DFT results

Formula, Symmetry, Method, Average bond length from Te to its 4 closest atoms [Å]
Hg2TeO4, No. 13, r2SCAN+D3(BJ), 1.835